Relaxed structures from a DFT study of a recoiling Al atom in AlSb (F-43m); bonded to 4 Sb, 144-atom cell at 0 K, 68° from pointing at a bonded neighbour, on a line that passes 2.3 Å from the Sb atom 4.6 Å ahead

They can include metastable forms, forms that only their symmetry keeps from distorting, and reference structures, such as a clean host or a free molecule. Many lattices were held, and may come from another functional. Learned potentials proposed many of the starting structures, and made any amorphous part.

A supercell after a recoil (72 Al and 72 Sb atoms), relaxed in r2SCAN:
144
Lattice="12.3627 -9.272 -9.272 12.3627 -9.272 9.272 -12.3627 -9.272 9.272" pbc="T T T"
Al 9.233 -9.277 -6.212
Sb 7.707 -10.846 -4.671
Sb 13.898 -10.826 -4.661
Al 9.246 -12.369 -3.101
Al 6.145 -9.306 -3.13
Al 12.335 -9.277 -3.094
Al 15.526 -12.313 -3.039
Sb 7.71 -13.943 -1.581
Sb 13.897 -13.927 -1.552
Sb 4.605 -10.862 -1.588
Sb 10.794 -10.832 -1.565
Sb 7.704 -7.764 -1.594
Sb 4.598 -4.679 -1.585
Al 3.016 -9.338 -0.065
Al 6.17 -6.209 -0.058
Al 3.068 -3.116 -0.05
Al 3.05 -15.465 -0.042
Al 9.237 -15.484 -0.013
Al 15.467 -15.491 -0.004
Al 6.148 -12.406 -0.038
Al 12.332 -12.364 -0.005
Al 9.236 -9.292 -0.023
Sb -1.796 -7.897 1.357
Sb 4.651 -7.828 1.439
Sb 1.526 -17.03 1.511
Sb 7.69 -17.035 1.518
Sb 13.885 -17.031 1.513
Sb 20.049 -17.019 1.508
Sb -1.575 -13.935 1.526
Sb 4.598 -13.937 1.517
Sb 10.805 -13.947 1.519
Sb 17.007 -13.91 1.513
Sb 7.707 -10.868 1.502
Sb 1.464 -10.844 1.504
Sb 13.91 -10.833 1.519
Sb 1.496 -4.691 1.486
Sb -1.614 -1.521 1.454
Al 3.105 -18.552 3.048
Al -0.016 -15.475 3.05
Al -3.16 -12.377 3.036
Al 3.035 -12.381 3.039
Al -0.159 -9.262 2.952
Al -3.046 -6.26 3.003
Al 3.129 -6.292 2.982
Al -0.08 -3.047 2.993
Al 9.248 -18.569 3.072
Al 15.406 -18.584 3.078
Al 6.151 -15.483 3.064
Al 12.346 -15.493 3.069
Al 18.511 -15.481 3.07
Al 9.256 -12.396 3.058
Al 15.455 -12.385 3.065
Al 6.169 -9.33 3.053
Al 12.344 -9.297 3.057
Sb 7.714 -20.128 4.615
Sb 13.845 -20.114 4.638
Sb -1.556 -17.023 4.599
Sb 4.648 -17.047 4.634
Sb 10.787 -17.015 4.612
Sb 16.954 -17.031 4.608
Sb -4.655 -13.951 4.613
Sb 1.533 -13.945 4.608
Sb 7.706 -13.934 4.594
Sb 13.896 -13.936 4.599
Sb -1.566 -10.86 4.589
Sb 4.599 -10.854 4.59
Sb 10.798 -10.846 4.601
Sb 1.487 -7.788 4.566
Sb 7.693 -7.76 4.591
Sb -4.633 -7.744 4.584
Sb -1.57 -4.655 4.609
Al 1.547 -4.66 4.597
Sb 4.64 -4.669 4.602
Al 15.414 -21.675 6.142
Al -6.209 -12.404 6.141
Al -0.022 -12.393 6.138
Al 6.153 -12.398 6.137
Al 12.345 -12.397 6.143
Al -3.128 -9.328 6.122
Al 3.063 -9.316 6.146
Al 9.245 -9.302 6.143
Al -6.19 -6.216 6.131
Al 9.294 -21.655 6.165
Al 12.225 -18.617 6.216
Al 6.284 -18.511 6.209
Al -3.105 -15.483 6.152
Al 3.096 -15.483 6.151
Al 9.212 -15.496 6.171
Al 15.394 -15.507 6.165
Al -0.073 -6.271 6.214
Al 6.175 -6.236 6.181
Sb 7.711 -23.207 7.686
Sb 13.849 -23.183 7.701
Sb 1.549 -17.021 7.707
Sb 13.825 -17.04 7.705
Sb 4.663 -13.969 7.702
Sb -1.561 -13.934 7.696
Sb 10.804 -13.939 7.684
Sb -4.666 -10.859 7.692
Sb 1.534 -10.87 7.695
Sb 7.695 -10.848 7.683
Sb 13.906 -10.839 7.662
Sb -1.612 -7.814 7.737
Sb 4.602 -7.773 7.696
Sb -7.755 -7.737 7.683
Sb 4.72 -20.062 7.759
Sb 10.575 -20.02 7.806
Sb 7.935 -17.142 7.801
Al 9.251 -24.747 9.243
Al 12.231 -21.609 9.197
Al -0.015 -15.478 9.243
Al 6.286 -15.548 9.187
Al -3.114 -12.393 9.243
Al 3.098 -12.421 9.236
Al 9.235 -12.413 9.216
Al -6.207 -9.292 9.219
Al 6.153 -9.317 9.248
Al 12.357 -9.285 9.201
Al 6.279 -21.621 9.31
Al 3.109 -18.549 9.263
Al 12.214 -15.574 9.284
Al -0.009 -9.334 9.254
Sb 7.938 -20.018 10.649
Sb -1.568 -17.026 10.781
Sb 4.694 -17.026 10.777
Sb -4.668 -13.944 10.784
Sb 1.54 -13.944 10.791
Sb 7.724 -13.945 10.799
Sb -1.572 -10.854 10.8
Sb 4.601 -10.852 10.8
Sb -7.754 -10.844 10.767
Al 6.291 -18.62 12.245
Al -3.114 -15.484 12.328
Al 3.113 -15.498 12.307
Al -6.187 -12.359 12.311
Al -0.016 -12.4 12.336
Al 6.167 -12.399 12.325
Sb 4.673 -20.104 13.837
Sb 1.544 -17.022 13.856
Sb -1.563 -13.949 13.866
Sb 4.619 -13.937 13.872
Al 3.106 -18.568 15.383
Al -0.012 -15.48 15.409
Sb -1.573 -17.017 16.95
